DFT results

| compound | space group | system | functional | remark | result |
|---|---|---|---|---|---|
| lithium calcium germanate(100) surface | I-42m | film 12.8 angstroms in thickness | HSE06@PBE | - | calculated bandgap energy 5.34 eV |
| SnSiO4(010) surface | Cmmm | film 9.7 angstroms in thickness | DFT (PBEsol) | - | surface energy 1.35 J m-2 |
| InGaSe2 | R3m | 2D form, 4 layers thick | PBE+D3(BJ) | doubtful | electron affinity 5.06 eV |
| IrGe(010) surface | Pnma | film 5.3 angstroms in thickness | MACE-MPA-0 (machine-learned potential) | - | surface energy 1.47 J m-2 |
| sodium cuprate(III) | C2/m | - | hybrid DFT (HSE06) | doubtful | calculated maximum bandgap in the neighbourhood of the Fermi energy 2.464 eV |
| InSc3N4 | Pmm2 | Hg on the Sc site (site 3 of 3), (001) biaxial strain ε = +2% (a {10-10} plane of the underlying hexagonal structure), substituted fraction 1/12 | DFT (PBE) | doubtful: the moment doesn't fit the electron count, so bands are partly filled on this k-mesh | total magnetization of the cell 0.703 μ_B; maximum spin magnetic moment on a single atom 0.151 μ_B |
| Mg2LaNi(001) surface | Cmcm | film 8.2 angstroms in thickness | DFT-LDA | - | vacuum work function 3.38 eV |
| In4Ga3AlN8 | Pm | Cd on the Ga site (site 3 of 3), 1 in every 6 substituted | DFT (PBE) | - | a-axis length 8.119 angstrom; b-axis length 3.387 angstrom; lattice constant c 8.124 angstrom; average distance from the impurity site to the 4 nearest atoms 2.243 angstrom; per-atom volume change ΔV/V0 2.219 % |
| NbWMo2 | Cmmm | - | PET-OMat-S (machine-learned potential) | - | softest optical mode frequency at q = 0 (negative if unstable) 96.68 cm-1 |
| Cd5Hg2ZnSe8 | Cm | - | DFT-LDA | doubtful: it includes the strain energy of another functional's geometry | E_form -0.45 eV per atom |
| Sc2PtZn | - | (110) film, about 9 Å thick, with Lu for the outermost Sc | DFT (PBE) | - | vacuum work function 2.92 eV |
| LiPt2Sn(10-10) surface | P63/mmc | film 7.8 angstroms in thickness | DFT (PBE) | - | vacuum work function 4.47 eV |
| Nb5C2N3 | P-6m2 | neutral N-on-C antisite defect, 40-atom supercell, elemental reference states | PET-MAD-S 1.6 (machine-learned potential) | - | energy of formation -2.23 eV |
| ThPb | - | slab cut parallel to the (11-20) plane, ~9 Å thick, outermost Pb replaced by In | DFT (PBEsol) | - | DOS near EF (about ±0.2 eV) 1.134 states/eV per atom |
| hafnium(IV) silicate(110) surface | F-43m | film 8.7 angstroms in thickness | RPBE | doubtful: it includes the strain energy of another functional's geometry | surface energy 1.47 J m-2 |
| NbAs2 | C2/m | neutral B interstitial, 36-atom cell, Nb-rich | PET-OMAD-S+D3(BJ) (machine-learned potential) | - | energy of formation 1.68 eV |